HSE06, as a correction to r2SCAN+rVV10 predicts that the Cs2SiTe3(201) surface (C2/m, monoclinic) (remark: about 0.7 eV more on a face of like energy) has an E_vac − E_VBM (HSE06) of 3.88 eV and an EA (HSE06, most stable surface) of 2.03 eV.

DFT (r2SCAN) predicts that Cd3Te2S (P3m1, trigonal) has a ΔE_f of -0.60 eV/atom.

DFT (r2SCAN) predicts that SrBa3Ge2 (P21/m, monoclinic) has a magnetization M of 0.00 Bohr magnetons per atom.

r2SCANh predicts that Os4Y5Ca7O24 (P1, triclinic) has a calculated band-gap energy of 0.56 eV.

DFT (r2SCAN) predicts that Cd2NiTi5 (P4mm, tetragonal) has a magnetization M of 0.00 Bohr magnetons per atom.

DFT (r2SCAN) predicts that FeMn4GeB2 (I4/mcm, tetragonal) has a ΔE_f of -0.28 eV/atom.

DFT (r2SCAN) gives Fe3CoSi4 (R3) a volume of 10.8 A^3/atom.

DFT (r2SCAN) predicts that Zr4Li8AsN7 (P3m1, trigonal) has a magnetization M of 0.00 Bohr magnetons per atom.